[r²SCAN+rVV10] RbLaTeCl2 (Cmcm): effective electron mass in the a direction = 0.29 mₑ, electron effective mass along the c axis = 0.31 mₑ
[r2SCAN] Sc4As3Te (P63/mmc, No. 194): average Bader volume of Sc = 11.4 Å³, average Bader volume of As = 30.5 Å³, average Bader volume of Te = 36.3 Å³
[r2SCAN] AlB2-type TiB2: average Bader volume of Ti = 8.3 Å³, average Bader volume of B = 8.6 Å³
[r2SCAN] Yb3Cu4Si4 (Immm, No. 71): absolute local spin moment on Yb including SOC = 0.27 Bohr magnetons, net spin moment with SOC = 0.62 μB per formula unit
[r2SCAN] SrPd4In (F-43m): bare conduction-electron plasma energy E_p = 3.91 eV, lowest plasmon excitation energy = 8.98 eV, plasmonic quality factor −ε_1/ε_2 at 633 nm = 0.38, α_s (opaque sample) = 37 %, visible transmittance T_vis at a film thickness of 10 nm = 22 %, avg. Im ε_inter for λ from 800 to 2500 nm = 38
[r²SCAN+rVV10] Tl5AtBr8 (I-4, No. 82): distance between the nearest astatine and bromine atoms = 2.76 Å, distance between the nearest thallium and bromine atoms = 3.08 Å
[r2SCAN] ScNbNi4Al2 (P4/mmm): real part of the dielectric constant at a wavelength of 633 nm = 8.8, optical dielectric constant (imaginary part, 633 nm) = 15
[r2SCAN] BaZnInGa2 (Imm2, No. 44): optical absorption per unit volume of a small spherical particle in water between 400 and 700 nm = 12 μm²/μm³, optical absorption per unit volume of a small spherical particle in water between 700 and 1350 nm = 5.7 μm²/μm³
[HSE06] Ba3SrO4 (Cmmm): calculated band gap E_g = 3.39 eV
[r2SCAN] Y3PdZn3Si2 (P-62m): average Bader volume of Y = 15.6 Å³, average Bader volume of Pd = 23.3 Å³, average Bader volume of Zn = 17.0 Å³, average Bader volume of Si = 25.9 Å³
[r²SCAN+U] Sr2FeNpO6 (P21/c, No. 14): shear modulus = 49.1 GPa, E-modulus = 130 GPa, Poisson ratio = 0.32, mass per unit volume = 6.79 g/cc, B = 120 GPa, elastic anisotropy index Aᵁ = 0.17
[r2SCAN] Y2Ni3CuP4 (P-4m2, No. 115): real part of the dielectric constant at a wavelength of 633 nm = 5.8, optical dielectric constant (imaginary part, 633 nm) = 17
[r²SCAN+U] SrMn3(CO3)4 (R32, No. 155): dE_g/dP = -30.8 meV/GPa, calculated slope of E_g versus the natural logarithm of volume = 2.92 eV, calculated change in the smallest direct energy gap per unit volumetric strain = 3.49 eV, logarithmic derivative of the magnetic moment with respect to volume = 0.04, B = 94.8 GPa
[r2SCAN] Y2Cu4GeSi3 (P-4m2): mean atoms-in-molecules (AIM) charge on Y = 1.73 e, mean atoms-in-molecules (AIM) charge on Cu = -0.48 e, mean atoms-in-molecules (AIM) charge on Ge = -0.32 e, mean atoms-in-molecules (AIM) charge on Si = -0.41 e
[r2SCAN] La2Mg3Ag2 (C2/m): orbital-resolved DOS at E_F for La 5d (eV⁻¹ per La atom) = 1.33, orbital-resolved DOS at E_F for La 4f (eV⁻¹ per La atom) = 0.12, orbital-resolved DOS at E_F for Ag 4d (eV⁻¹ per Ag atom) = 0.038
[HSE06] AgCu2IrCl8 (P-1, No. 2): largest absolute integrated magnetization in any Cu atomic sphere = 0.60 Bohr magnetons